Computed values

Ge2InTaTe8 in Cm, no. 8, under uniaxial strain of +0.75% in the [010] direction by rev-vdW-DF2 -> V/N 31 Å^3/atom